First-principles data

* 3C-SiC(001)-2×1 with the rest of the surface covered by H, reaction SiH2(g) + CH3* → CH2(SiH3)* (insertion in a surface bond) at a surface Si atom, adjacent Si-H group, surface supercell of 1.52 nm²: r²SCAN+rVV10 Si-C bond length of the newly formed bond in the product 1.87 Å, Si-H bond length of the newly formed bond in the product 1.49 Å